Computed values

Task: estimate the HSE06 result for Al3C3Sc (P6_3/mmc, #194).
Answer: net magnetic moment μ 0.00 μ_B/atom

Task: estimate the r2SCAN+rVV10 result for hexagonal BiO4P (P3_121, #152).
Answer: net magnetic moment μ 0.00 μ_B/atom

Q: What does r2SCAN give for Ga2Pb2S5 (Pna2_1, #33)?
A: The net magnetic moment μ is 0.00 μ_B/atom.

Q: What does r2SCAN give for Na4O3Sn (Cc, #9)?
A: The net magnetic moment μ is 0.00 μ_B/atom.

Task: estimate the vdW-DF-cx result for Ta3Te2 (I4/mmm, #139).
Answer: net magnetic moment μ 0.00 μ_B/atom

Q: What does r2SCAN give for F6TiTl2 (P-3m1, #164)?
A: The net magnetic moment μ is 0.00 μ_B/atom.

Task: estimate the r2SCAN result for InNa6Tl3 (P2_1/m, #11).
Answer: net magnetic moment μ 0.00 μ_B/atom

Q: What does r2SCAN+rVV10 give for AsS3Tl3 (Cm, #8)?
A: The net magnetic moment μ is 0.00 μ_B/atom.

Q: What does r2SCAN+U give for CaMn4O8 (P2_1/c, #14)?
A: The net magnetic moment μ is 0.00 μ_B/atom.

Q: What does r2SCAN give for N3ScY2 (C2/m, #12)?
A: The net magnetic moment μ is 0.00 μ_B/atom.

Q: What does r2SCAN give for AgCdK (Imma, #74)?
A: The net magnetic moment μ is 0.00 μ_B/atom.

Q: What does r2SCAN+rVV10 give for InScTe2 (R-3m, #166)?
A: The net magnetic moment μ is 0.00 μ_B/atom.

Q: What does r2SCAN+rVV10 give for HgSeSn (Cmme, #67)?
A: The net magnetic moment μ is 0.00 μ_B/atom.

Q: What does r2SCAN give for MoGa12 (Im-3m)?
A: The net magnetic moment μ is 0.00 μ_B/atom.

Task: estimate the r2SCAN result for Pr2PdO4 (I4/mmm) (remark: 4f moments left out).
Answer: net magnetic moment μ 0.00 μ_B/atom

Task: estimate the r2SCAN+U result for CaLaMnNbO6 (Pc, #7).
Answer: net magnetic moment μ 0.00 μ_B/atom

Task: estimate the r2SCAN result for O8Ta3 (Pmma, #51) (remark: the magnetic order is undecided).
Answer: net magnetic moment μ 0.09 μ_B/atom

Q: What does r2SCAN give for Lu2O2Se (P-3m1, #164)?
A: The net magnetic moment μ is 0.00 μ_B/atom.

Task: estimate the r2SCAN result for MnNiSi2 (P2_1/m, #11).
Answer: net magnetic moment μ 0.00 μ_B/atom

Task: estimate the r2SCAN+U result for Fe9Ga7O24 (P1).
Answer: net magnetic moment μ 0.00 μ_B/atom

Task: estimate the r2SCAN+rVV10 result for Tb4Se5 (I4/m) (remark: 4f moments left out).
Answer: net magnetic moment μ 0.00 μ_B/atom

Q: What does r2SCAN give for CuPt-type In0.5Ga0.5P?
A: The net magnetic moment μ is 0.00 μ_B/atom.

Task: estimate the r2SCAN result for IrO4Sn (Cmmm, #65).
Answer: net magnetic moment μ 0.00 μ_B/atom

Q: What does r2SCAN+rVV10 give for AgBr6K2Rh (P-3m1, #164)?
A: The net magnetic moment μ is 0.00 μ_B/atom.